Computed values

Task: estimate the HSE06 result for rhombohedral Ba₂SSe (R3̄m, no. 166) (on the lattice of Pb2SSe).
Answer: theoretical band gap 2.48 eV